Simulation summary

When Br₃V [Fddd, orthorhombic] is calculated with r²SCAN+rVV10, the volume per atom is 27.3 Å^3/atom. We ran DFT (r2SCAN) on PbTa2S4 [Pmc21] and found that its calculated electronic band gap is 0.00 eV. When Rb4Sc14Se14S7 [R3] is calculated with DFT (r2SCAN), the E_form is -1.99 eV atom⁻¹. When CaY3Sb4S12 [Pm] is calculated with r²SCAN+rVV10, the volume per atom is 22.7 Å^3/atom. When C₇Nb₁₀ [C2/m, monoclinic] is calculated with DFT (r2SCAN), the E_form is -0.61 eV atom⁻¹. We ran r²SCAN+rVV10 on F₂Mg [Pnma, orthorhombic] and found that its area-weighted mean surface energy from the Wulff construction is 0.67 J m-2, its dominant facet family's share of the equilibrium crystal shape (ECS) area is 26 %, its equilibrium morphology flatness is 1.57, its Wulff shape elongation is 1.04, its Wulff crystal sphericity is 0.89 and its E_f of a 5 nm nanoparticle is -3.703 eV atom⁻¹. When B₂O₄Pb [Pccn, orthorhombic] is calculated with DFT (r2SCAN), the volume per atom is 12.1 Å^3/atom. We ran DFT (r2SCAN) on GeRu₂Ta [I4/mmm, tetragonal] and found that its volume per atom is 14.7 Å^3/atom. We ran r²SCAN+rVV10 on Bi₂MgS₄ [Fd3̄m, cubic] and found that its E_form is -0.75 eV atom⁻¹. When the (110) surface of omeiite (OsAs2) [Pnnm] is calculated with DFT (r2SCAN), the surface formation energy is 1.67 J m-2. We ran DFT (r2SCAN) on GaSn₂Y [Cmcm, orthorhombic] and found that its calculated electronic band gap is 0.00 eV. We ran DFT (r2SCAN) on Re₂Si₃ [I4/mmm, tetragonal] and found that its incompressibility is 269 GPa. We ran DFT-PBEsol on B₃NiV [Cmcm, orthorhombic] and found that its modulus of elasticity in shear is 179 GPa and its modulus of elasticity is 446 GPa. We ran optB86b-vdW on Al7Ge13Si4Te8 [P3m1] and found that its volume per atom is 26.6 Å^3/atom. When AsB₂P [Pna2₁, orthorhombic] is calculated with hybrid DFT (HSE06), the calculated electronic band gap is 1.82 eV. We ran r²SCAN+rVV10 on PoRu₂Te₃ [R3̄, rhombohedral] and found that its incompressibility is 120 GPa. We ran hybrid DFT (HSE06) on Na2Mo3O10 [C2/c] and found that its calculated electronic band gap is 4.67 eV. When LaCo2Al9 [P6/mmm] is calculated with DFT-PBEsol, the E_form is -0.42 eV atom⁻¹. When Bi3S4 [R-3m] is calculated with r²SCAN+rVV10, the calculated electronic band gap is 0.00 eV. We ran DFT (r2SCAN) on the (111) face of O₇Pa₂Yb₂ [Fd3̄m, cubic] and found that its surface formation energy is 0.97 J m-2. We ran DFT (r2SCAN) on interstitial Ag in BaVF7 [Pa-3] (remark: may include the filling of a band) and found that its single-atom silver binding energy in the host is -0.55 eV. When C₂TiV₂Zn [P6̄m2, hexagonal] is calculated with DFT (r2SCAN), the modulus of elasticity in shear is 126 GPa and the modulus of elasticity is 307 GPa. We ran DFT-PBEsol on N₃₆Ti₃₅ [P3m1, trigonal] and found that its modulus of elasticity in shear is 195 GPa and its modulus of elasticity is 481 GPa. We ran DFT (r2SCAN) on NbRuSi2 [Immm] and found that its E_form is -0.64 eV atom⁻¹. When IrLiO₄ [Cmmm, orthorhombic] is calculated with DFT (r2SCAN), the magnetic moment is 0.00 μB per atom. When a neutral C monovacancy (VC) in zeta-Fe2N-type CW₂ (C-rich) is calculated with DFT (r2SCAN), the formation energy is 0.33 eV. We ran DFT (r2SCAN) on C₁₅Hf₄Zr₁₂ [Im3̄m, cubic] and found that its incompressibility is 222 GPa. We ran hybrid DFT (HSE06) on O₄Sn₃ [P4₂/mbc, tetragonal] and found that its calculated electronic band gap is 2.36 eV. Experiment gives O4Sn3 (phase not stated) an optical gap of 2.73 eV (microwave-hydrothermal flower-like microspheres). When La₂O₅Sn [Pnma, orthorhombic] is calculated with DFT (r2SCAN), the E_form is -3.04 eV atom⁻¹. We ran DFT (r2SCAN) on NaNbO₃ [P1̄, triclinic] and found that its area-weighted mean surface energy from the Wulff construction is 0.45 J m-2, its dominant facet family's share of the equilibrium crystal shape (ECS) area is 44 %, its equilibrium morphology flatness is 1.61, its Wulff shape elongation is 1.36, its Wulff crystal sphericity is 0.81 and its E_f of a 5 nm nanoparticle is -2.626 eV atom⁻¹. When AcBaO₈Y₄ [Pmn2₁, orthorhombic] is calculated with DFT (r2SCAN), the incompressibility is 127 GPa. We ran DFT (r2SCAN) on Co₄GeP₃ [P2₁/m, monoclinic] and found that its volume per atom is 11.6 Å^3/atom.